DFT results

initially bare Ir(111), after adsorbing 3.9 O per nm², 0.76 nm² cell by RPBE//r2SCAN+rVV10 (remark: r2SCAN+rVV10 missed its lab check on level shifts) → vacuum level relative to the Fermi level 5.64 eV, change in work function from the unmodified surface 0.28 eV